{"formula": "orthorhombic RbY₂CuS₄", "sg": "Cmcm, no. 63", "case": "at 600 K", "xc": "r²SCAN", "lattice thermal conductivity (a) [W/(m K)]": 2.0, "lattice thermal conductivity (b) [W/(m K)]": 1.2, "lattice thermal conductivity (c) [W/(m K)]": 1.4}
{"formula": "monoclinic InGaAl₂O₆", "sg": "C2/c, no. 15", "case": "at 600 K", "xc": "r²SCAN", "lattice thermal conductivity (a) [W/(m K)]": 3.1, "lattice thermal conductivity (b) [W/(m K)]": 2.8, "lattice thermal conductivity (c) [W/(m K)]": 4.1}
{"formula": "Y6MoO12", "sg": "R-3", "case": "at 600 K", "xc": "r²SCAN", "lattice thermal conductivity (a) [W/(m K)]": 2.0, "lattice thermal conductivity (b) [W/(m K)]": 2.0, "lattice thermal conductivity (c) [W/(m K)]": 2.5}
{"formula": "3C-silicon carbide", "case": "at 300 K", "xc": "r²SCAN", "lattice thermal conductivity [W/(m K)]": 490, "isotopically pure lattice thermal conductivity [W/(m K)]": 570, "lattice thermal conductivity in 100 nm grains [W/(m K)]": 120, "lattice thermal diffusivity [mm²/s]": 230, "isochoric heat capacity [MJ/(m³ K)]": 2.14, "heat capacity weighted anharmonic linewidth percent of frequency": 0.13, "measured": "thermal conductivity = 5 W/(cm K) (β (cubic, 3C))"}
{"formula": "hexagonal tungsten diselenide (WSe₂)", "sg": "P-6m2, no. 187", "case": "at 300 K", "xc": "r2SCAN+rVV10", "lattice thermal conductivity [W/(m K)]": 39, "isotopically pure lattice thermal conductivity [W/(m K)]": 42, "lattice thermal conductivity in 100 nm grains [W/(m K)]": 15, "lattice thermal diffusivity [mm²/s]": 21, "isochoric heat capacity [MJ/(m³ K)]": 1.84, "heat capacity weighted anharmonic linewidth percent of frequency": 0.22, "measured": "WSe2 (phase not stated): thermal conductivity = 0.05 W/(m K) (along c, record low value, not typical of bulk crystal)"}
{"formula": "triclinic BiMn(BO₃)₂", "sg": "P-1, no. 2", "case": "at 600 K", "xc": "r2SCAN+U", "lattice thermal conductivity [W/(m K)]": 2.4, "isotopically pure lattice thermal conductivity [W/(m K)]": 2.4, "lattice thermal conductivity in 100 nm grains [W/(m K)]": 2.2, "lattice thermal diffusivity [mm²/s]": 0.73, "isochoric heat capacity [MJ/(m³ K)]": 3.26, "heat capacity weighted anharmonic linewidth percent of frequency": 5.9}
{"formula": "orthorhombic MgFeGaO₄", "sg": "Imma, no. 74", "case": "at 300 K", "xc": "r2SCAN+U", "lattice thermal conductivity (a) [W/(m K)]": 21, "lattice thermal conductivity (b) [W/(m K)]": 21, "lattice thermal conductivity (c) [W/(m K)]": 22}
{"formula": "r-boron monosulfide", "case": "at 300 K", "xc": "r2SCAN+rVV10", "lattice thermal conductivity [W/(m K)]": 160, "isotopically pure lattice thermal conductivity [W/(m K)]": 170, "lattice thermal conductivity in 100 nm grains [W/(m K)]": 50, "lattice thermal diffusivity [mm²/s]": 82, "isochoric heat capacity [MJ/(m³ K)]": 1.91, "heat capacity weighted anharmonic linewidth percent of frequency": 0.24}
{"formula": "orthorhombic Ca₂BiMnO₆", "sg": "Cmc2₁, no. 36", "case": "at 600 K", "xc": "r2SCAN+U", "lattice thermal conductivity (a) [W/(m K)]": 1.2, "lattice thermal conductivity (b) [W/(m K)]": 0.72, "lattice thermal conductivity (c) [W/(m K)]": 1.8}
{"formula": "tetragonal Cr₂ReO₆", "sg": "P4₂/mnm, no. 136", "case": "at 300 K", "xc": "r2SCAN+U", "lattice thermal conductivity [W/(m K)]": 39, "isotopically pure lattice thermal conductivity [W/(m K)]": 39, "lattice thermal conductivity in 100 nm grains [W/(m K)]": 16, "lattice thermal diffusivity [mm²/s]": 14, "isochoric heat capacity [MJ/(m³ K)]": 2.85, "heat capacity weighted anharmonic linewidth percent of frequency": 0.61}
{"formula": "tetragonal CuIn₅Te₈", "sg": "P-42m, no. 111", "case": "at 300 K", "xc": "r2SCAN+rVV10", "lattice thermal conductivity [W/(m K)]": 2.3, "isotopically pure lattice thermal conductivity [W/(m K)]": 2.4, "lattice thermal conductivity in 100 nm grains [W/(m K)]": 1.4, "lattice thermal diffusivity [mm²/s]": 2.0, "isochoric heat capacity [MJ/(m³ K)]": 1.18, "heat capacity weighted anharmonic linewidth percent of frequency": 1.8}
{"formula": "rhombohedral cobalt hexafluorosilicate (CoSiF₆)", "sg": "R-3, no. 148", "case": "at 300 K", "xc": "r2SCAN+U", "lattice thermal conductivity (a) [W/(m K)]": 5.3, "lattice thermal conductivity (b) [W/(m K)]": 5.3, "lattice thermal conductivity (c) [W/(m K)]": 7.2}
{"formula": "monoclinic Sr₂BiInO₆", "sg": "P2₁/c, no. 14", "case": "at 600 K", "xc": "r²SCAN", "lattice thermal conductivity [W/(m K)]": 1.9, "isotopically pure lattice thermal conductivity [W/(m K)]": 1.9, "lattice thermal conductivity in 100 nm grains [W/(m K)]": 1.7, "lattice thermal diffusivity [mm²/s]": 0.70, "isochoric heat capacity [MJ/(m³ K)]": 2.77, "heat capacity weighted anharmonic linewidth percent of frequency": 7.8}
{"formula": "monoclinic SrRh₂(SeO₃)₄", "sg": "P2/m, no. 10", "case": "at 300 K", "xc": "r²SCAN", "lattice thermal conductivity (a) [W/(m K)]": 4.2, "lattice thermal conductivity (b) [W/(m K)]": 6.2, "lattice thermal conductivity (c) [W/(m K)]": 4.3}
{"formula": "Y3BiO7", "sg": "Cmcm", "case": "at 300 K", "xc": "r²SCAN", "lattice thermal conductivity (a) [W/(m K)]": 2.6, "lattice thermal conductivity (b) [W/(m K)]": 2.1, "lattice thermal conductivity (c) [W/(m K)]": 3.3}
{"formula": "monoclinic KLaSiSe₄", "sg": "P2₁, no. 4", "case": "at 300 K", "xc": "r2SCAN+rVV10", "lattice thermal conductivity [W/(m K)]": 0.63, "isotopically pure lattice thermal conductivity [W/(m K)]": 0.65, "lattice thermal conductivity in 100 nm grains [W/(m K)]": 0.54, "lattice thermal diffusivity [mm²/s]": 0.47, "isochoric heat capacity [MJ/(m³ K)]": 1.35, "heat capacity weighted anharmonic linewidth percent of frequency": 3.3}
{"formula": "orthorhombic Fe₃(BO₃)₂", "sg": "Pnnm, no. 58", "case": "at 600 K", "xc": "r2SCAN+U", "lattice thermal conductivity (a) [W/(m K)]": 2.9, "lattice thermal conductivity (b) [W/(m K)]": 2.6, "lattice thermal conductivity (c) [W/(m K)]": 2.3}
{"formula": "orthorhombic Fe₄O₃F₅", "sg": "Cmcm, no. 63", "case": "at 300 K", "xc": "r2SCAN+U", "lattice thermal conductivity [W/(m K)]": 6.8, "isotopically pure lattice thermal conductivity [W/(m K)]": 6.8, "lattice thermal conductivity in 100 nm grains [W/(m K)]": 5.4, "lattice thermal diffusivity [mm²/s]": 2.3, "isochoric heat capacity [MJ/(m³ K)]": 3.00, "heat capacity weighted anharmonic linewidth percent of frequency": 2.3}
{"formula": "rhombohedral indium monosulfide (InS)", "sg": "R3m, no. 160", "case": "at 600 K", "xc": "r2SCAN+rVV10", "lattice thermal conductivity (a) [W/(m K)]": 6.7, "lattice thermal conductivity (b) [W/(m K)]": 6.7, "lattice thermal conductivity (c) [W/(m K)]": 1.0}
{"formula": "cubic Sc₃Al₅O₁₂", "sg": "Ia-3d, no. 230", "case": "at 300 K", "xc": "r²SCAN", "lattice thermal conductivity [W/(m K)]": 5.2, "isotopically pure lattice thermal conductivity [W/(m K)]": 5.5, "lattice thermal conductivity in 100 nm grains [W/(m K)]": 4.0, "lattice thermal diffusivity [mm²/s]": 1.8, "isochoric heat capacity [MJ/(m³ K)]": 2.85, "heat capacity weighted anharmonic linewidth percent of frequency": 2.6}
{"formula": "rhombohedral Sr₆InCr(BO₃)₆", "sg": "R-3, no. 148", "case": "at 600 K", "xc": "r2SCAN+U", "lattice thermal conductivity (a) [W/(m K)]": 1.5, "lattice thermal conductivity (b) [W/(m K)]": 1.5, "lattice thermal conductivity (c) [W/(m K)]": 1.8}
{"formula": "monoclinic Ca₃Zn₂P₄", "sg": "C2/m, no. 12", "case": "at 300 K", "xc": "r²SCAN", "lattice thermal conductivity (a) [W/(m K)]": 3.4, "lattice thermal conductivity (b) [W/(m K)]": 4.8, "lattice thermal conductivity (c) [W/(m K)]": 3.2}
{"formula": "trigonal Li₁₄P₂O₃N₆", "sg": "P-3, no. 147", "case": "at 300 K", "xc": "r²SCAN", "lattice thermal conductivity (a) [W/(m K)]": 7.5, "lattice thermal conductivity (b) [W/(m K)]": 7.5, "lattice thermal conductivity (c) [W/(m K)]": 6.7}
{"formula": "orthorhombic BaAuSeF", "sg": "Cmme, no. 67", "case": "at 300 K", "xc": "r²SCAN", "lattice thermal conductivity (a) [W/(m K)]": 1.5, "lattice thermal conductivity (b) [W/(m K)]": 1.5, "lattice thermal conductivity (c) [W/(m K)]": 1.1}
{"formula": "rhombohedral GaAlAsP", "sg": "R3m, no. 160", "case": "at 300 K", "xc": "r²SCAN", "lattice thermal conductivity (a) [W/(m K)]": 52, "lattice thermal conductivity (b) [W/(m K)]": 52, "lattice thermal conductivity (c) [W/(m K)]": 45}
{"formula": "hexagonal Sr₃V₂O₃S₄", "sg": "P6₃, no. 173", "case": "at 300 K", "xc": "r²SCAN", "lattice thermal conductivity [W/(m K)]": 1.4, "isotopically pure lattice thermal conductivity [W/(m K)]": 1.4, "lattice thermal conductivity in 100 nm grains [W/(m K)]": 1.1, "lattice thermal diffusivity [mm²/s]": 0.78, "isochoric heat capacity [MJ/(m³ K)]": 1.79, "heat capacity weighted anharmonic linewidth percent of frequency": 2.7}
{"formula": "hexagonal iron germanide", "sg": "P6/mmm, no. 191", "case": "at 300 K", "xc": "r²SCAN", "remark": "metallic, and in good metals electrons carry most of the heat; the lattice part leaves out scattering by electrons, so may be too high", "lattice thermal conductivity (a) [W/(m K)]": 8.2, "lattice thermal conductivity (b) [W/(m K)]": 8.2, "lattice thermal conductivity (c) [W/(m K)]": 9.5}
{"formula": "rhombohedral MgFe₂SnO₆", "sg": "R3, no. 146", "case": "at 600 K", "xc": "r2SCAN+U", "lattice thermal conductivity (a) [W/(m K)]": 4.8, "lattice thermal conductivity (b) [W/(m K)]": 4.8, "lattice thermal conductivity (c) [W/(m K)]": 4.9}
{"formula": "rock-salt MnO", "sg": "Fm-3m", "case": "at 300 K", "xc": "r2SCAN+U", "lattice thermal conductivity [W/(m K)]": 14, "isotopically pure lattice thermal conductivity [W/(m K)]": 14, "lattice thermal conductivity in 100 nm grains [W/(m K)]": 8.2, "lattice thermal diffusivity [mm²/s]": 4.4, "isochoric heat capacity [MJ/(m³ K)]": 3.26, "heat capacity weighted anharmonic linewidth percent of frequency": 4.2, "measured": "thermal conductivity = 0.1 W/(cm K) (single crystal, 310 K, Verneuil-grown, unannealed)"}
{"formula": "rhombohedral BiInSe₂", "sg": "R3m, no. 160", "case": "at 300 K", "xc": "r2SCAN+rVV10", "lattice thermal conductivity (a) [W/(m K)]": 1.2, "lattice thermal conductivity (b) [W/(m K)]": 1.2, "lattice thermal conductivity (c) [W/(m K)]": 0.50}
{"formula": "tetragonal AgMn₂InSe₄", "sg": "I-42m, no. 121", "case": "at 300 K", "xc": "r2SCAN+rVV10", "lattice thermal conductivity [W/(m K)]": 1.5, "isotopically pure lattice thermal conductivity [W/(m K)]": 1.5, "lattice thermal conductivity in 100 nm grains [W/(m K)]": 1.0, "lattice thermal diffusivity [mm²/s]": 0.97, "isochoric heat capacity [MJ/(m³ K)]": 1.52, "heat capacity weighted anharmonic linewidth percent of frequency": 3.1}
{"formula": "tetragonal PdAlCrO₆", "sg": "P4₂nm, no. 102", "case": "at 600 K", "xc": "r²SCAN", "lattice thermal conductivity (a) [W/(m K)]": 10, "lattice thermal conductivity (b) [W/(m K)]": 10, "lattice thermal conductivity (c) [W/(m K)]": 14}